Calculated properties

compound & system & theory & remark & change in ionization potential relative to the bare film (from the bulk VBM, averaged over both surfaces) [eV] \\
\hline
free-standing (101) slab of polar orthorhombic (Pca21) Hf0.5Zr0.5O2 with 8 cation layers & polar axis: c, ordering: alternate Hf/Zr planes, surface substitution: O → 2 F, count on each face: 3 per 37 Å² cell & r2SCAN+rVV10 & not checked against measurements; the bare film is only metastable; it may have no barrier to the lower form; only metastable & 2.91 \\
a free-standing (111) film of 5 cation layers cut from polar orthorhombic (Pca21) ZrO2 & polar axis c, with 1 HCl taken up on each face per 46 Å² cell & one-shot HSE06 on r2SCAN+rVV10 orbitals and geometries & not checked against measurements; it may have no barrier to the lower form; sensitive to the arrangement of H; only metastable & 0.77 \\